DFT results

Within AM05, tetragonal Pt₂Bi (space group P4/nmm, No. 129) (+1% biaxial strain in the (100) plane) is found to have an electronic DOS in a window of about ±0.2 eV centered on the Fermi energy of 0.520 states/eV per atom. Cu2ZnSiO4 (space group P-3m1) was studied in DFT (PBEsol), where its electronic DOS in a window of about ±0.2 eV centered on the Fermi energy equals 0.321 states/eV per atom, its near-EF spin polarization equals -18.86 % and its maximum local spin moment equals 0.081 μB. Within r2SCAN+rVV10, hexagonal Ga₂NI (space group P-6m2, No. 187) (on the lattice of Ga2NBr) is found to have an electronic DOS in a window of about ±0.2 eV centered on the Fermi energy of 0.160 states/eV per atom. Within MS2, trigonal AgCuAl (space group P3m1, No. 156) (+2.4% uniaxial strain along [0001]) is found to have an electronic DOS in a window of about ±0.2 eV centered on the Fermi energy of 0.303 states/eV per atom and a Fermi-surface average of vF of 9.368 10⁵ m/s.